## monoclinic MoTiHf2Si4 in Pm, Sn-on-Si substitution (Sn_Si) (site 4 of 4), substituted fraction x = 1/16
GGA-PBE results
average DOS within approximately ±0.4 eV of the Fermi level: 0.560 states/eV per atom